First-principles data

GaBr2⁻ + F dissociation channel of electron attachment to an isolated GaFBr2 molecule
functional: CCSD(T)//ωB97X-D3(BJ)
remark: not checked against measurements
thermochemical threshold at 0 K: 2.05 eV

dissociative electron ionisation of an isolated RuOCl3 molecule into RuOCl2⁺, atomic chlorine and 2 outgoing electrons
functional: B2GP-PLYP-D3(BJ)//ωB97X-D3(BJ)
remark: not checked against measurements; spin-contaminated
thermochemical threshold at 0 K: 12.27 eV

gas-phase DI process e⁻ + Al(CF3)Cl2 → 2e⁻ + AlCl2⁺ + CF3
functional: ωB97M-V//ωB97X-D3(BJ)
remark: not checked against measurements
thermochemical threshold at 0 K: 11.12 eV

gas-phase dissociative electron attachment e⁻ + Zr(iPr)Cl3 → Zr(iPr)Cl2 + Cl⁻
functional: ωB97M-V//ωB97X-D3(BJ)
remark: not checked against measurements
thermochemical threshold at 0 K: 1.45 eV

gas-phase dissociative electron attachment e⁻ + MeC≡CMe → CH3CCCH2⁻ + H, parent molecule: 2-butyne
functional: B2GP-PLYP-D3(BJ)//ωB97X-D3(BJ)
remark: not checked against measurements
thermochemical threshold at 0 K: 3.17 eV

the gas-phase dissociative ionization e⁻ + MoCl(NMe2) → Mo(NMe2)⁺ + Cl + 2 e⁻
functional: r2SCAN-D4//ωB97X-D3(BJ)
remark: not checked against measurements
thermochemical threshold at 0 K: 10.67 eV

electron-impact fragmentation of CuI2 gas into the cation CuI⁺ and the atomic anion I⁻
functional: CCSD(T)//ωB97X-D3(BJ)
remark: not checked against measurements
thermochemical threshold at 0 K: 7.35 eV

gas-phase dissociative ionization e⁻ + Mo(O)EtCl → Mo(O)Et⁺ (rearranged) + Cl + 2 e⁻
functional: CCSD(T)//ωB97X-D3(BJ)
remark: not checked against measurements; some of this molecule's thresholds have a large triples correction; a ground state's spin is unsure
thermochemical threshold at 0 K: 11.86 eV

gas-phase reaction e + HSO2 → S(O)H + O⁺ + 2e
functional: r2SCAN-D4//ωB97X-D3(BJ)
remark: not checked against measurements
thermochemical threshold at 0 K: 17.71 eV

gas-phase dissociative electron attachment e⁻ + GaMe(OSiH3) → Ga(OSiH3)⁻ + CH3
functional: PBE0-D3(BJ)//ωB97X-D3(BJ)
remark: not checked against measurements
thermochemical threshold at 0 K: 0.77 eV

the gas-phase ion-pair formation e⁻ + RuCl2(CO)3 → RuCl2(CO)2⁻ + CO⁺ + e⁻
functional: B2GP-PLYP-D3(BJ)//ωB97X-D3(BJ)
remark: not checked against measurements
thermochemical threshold at 0 K: 12.15 eV

dissociative electron ionisation of an isolated RuClBr molecule into RuCl⁺, atomic bromine and 2 outgoing electrons
functional: B2GP-PLYP-D3(BJ)//ωB97X-D3(BJ)
remark: not checked against measurements
thermochemical threshold at 0 K: 11.56 eV

the gas-phase dissociative ionization e⁻ + Pt(CO)2(NH3) → Pt(CO)2 + NH3⁺ + 2 e⁻
functional: CCSD(T)//ωB97X-D3(BJ)
remark: not checked against measurements
thermochemical threshold at 0 K: 10.53 eV

gas-phase dissociative ionization e⁻ + BH2(NEtMe) → BH2⁺ + NEtMe + 2 e⁻
functional: CCSD(T)//ωB97X-D3(BJ)
remark: not checked against measurements
thermochemical threshold at 0 K: 13.85 eV

the gas-phase dissociative electron attachment e⁻ + SnClBr → SnCl + Br⁻
functional: r2SCAN-D4//ωB97X-D3(BJ)
remark: not checked against measurements
thermochemical threshold at 0 K: 0.13 eV

gas-phase dissociative electron attachment e⁻ + B(vinyl)Cl2 → BCl2⁻ + C2H3
functional: ωB97M-V//ωB97X-D3(BJ)
remark: not checked against measurements
thermochemical threshold at 0 K: 3.63 eV

gas-phase dissociative ionization e⁻ + n-Si4H10 → SiH3SiH2SiH2 + SiH3⁺ + 2 e⁻, parent molecule: tetrasilane
functional: CCSD(T)//ωB97X-D3(BJ)
remark: not checked against measurements
thermochemical threshold at 0 K: 11.27 eV

gas-phase dissociative ionization e⁻ + dmbd → CH3C(CH2)C(CH)CH3 + H⁺ + 2 e⁻, parent molecule: 2,3-dimethyl-1,3-butadiene
functional: PBE0-D3(BJ)//ωB97X-D3(BJ)
thermochemical threshold at 0 K: 18.24 eV

the gas-phase ion-pair formation e⁻ + MoSCl4 → MoSCl3⁺ + Cl⁻ + e⁻
functional: CCSD(T)//ωB97X-D3(BJ)
remark: not checked against measurements; some of this molecule's thresholds have a large triples correction
thermochemical threshold at 0 K: 6.80 eV

gas-phase dissociative ionization e⁻ + AlH2Ph → AlH2 + Ph⁺ + 2 e⁻
functional: B2GP-PLYP-D3(BJ)//ωB97X-D3(BJ)
remark: not checked against measurements
thermochemical threshold at 0 K: 12.18 eV

dissociative electron capture by gaseous AlH2(OH2) to form atomic hydrogen and AlH(OH2)⁻ (a loose cluster of fragments)
functional: CCSD(T)//ωB97X-D3(BJ)
remark: not checked against measurements
thermochemical threshold at 0 K: 2.06 eV

gas-phase reaction e + MoHF2 → MoHF + F⁺ + 2e
functional: ωB97M-V//ωB97X-D3(BJ)
remark: not checked against measurements
thermochemical threshold at 0 K: 22.80 eV

electron-impact dissociative attachment of SiH2(SH) gas forming SiH(SH) and H⁻
functional: r2SCAN-D4//ωB97X-D3(BJ)
remark: not checked against measurements
thermochemical threshold at 0 K: 1.80 eV

dissociative electron ionisation of an isolated SbOBr3 molecule into SbBr3⁺, atomic oxygen and 2 outgoing electrons
functional: r2SCAN-D4//ωB97X-D3(BJ)
remark: not checked against measurements
thermochemical threshold at 0 K: 12.04 eV

dissociative electron ionisation of an isolated HfFCl3 molecule into HfCl3⁺, atomic fluorine and 2 outgoing electrons
functional: CCSD(T)//ωB97X-D3(BJ)
remark: not checked against measurements
thermochemical threshold at 0 K: 14.66 eV

the gas-phase ion-pair formation e⁻ + AlH2(tBu) → AlH(tBu)⁺ + H⁻ + e⁻
functional: ωB97M-V//ωB97X-D3(BJ)
remark: not checked against measurements
thermochemical threshold at 0 K: 9.12 eV

electron-impact fragmentation of SiF3(NiPr2) gas into the cation SiF2(NiPr2)⁺ and the atomic anion F⁻
functional: ωB97M-V//ωB97X-D3(BJ)
remark: not checked against measurements
thermochemical threshold at 0 K: 10.29 eV

(CH3)2CHNHC(CH3)2⁻ + H dissociation channel of electron attachment to an isolated HNiPr2 molecule, parent molecule: diisopropylamine
functional: B2GP-PLYP-D3(BJ)//ωB97X-D3(BJ)
remark: not checked against measurements
thermochemical threshold at 0 K: 3.89 eV

gas-phase dissociative electron attachment e⁻ + AlMe(OSiMe3) → Al(OSiMe3) + CH3⁻
functional: PBE0-D3(BJ)//ωB97X-D3(BJ)
remark: not checked against measurements
thermochemical threshold at 0 K: 1.54 eV

the gas-phase dissociative ionization e⁻ + HfF4(OMe2) → HfF3(OMe2)⁺ + F + 2 e⁻
functional: r2SCAN-D4//ωB97X-D3(BJ)
remark: not checked against measurements
thermochemical threshold at 0 K: 12.62 eV

the gas-phase ion-pair formation e⁻ + ZnEt(SMe) → Zn(SMe)⁻ + C2H5⁺ + e⁻
functional: ωB97M-V//ωB97X-D3(BJ)
remark: not checked against measurements
thermochemical threshold at 0 K: 9.16 eV

gas-phase dissociative ionization e⁻ + GeH2MeCl → GeHMeCl⁺ + H + 2 e⁻
functional: CCSD(T)//ωB97X-D3(BJ)
remark: not checked against measurements
thermochemical threshold at 0 K: 10.98 eV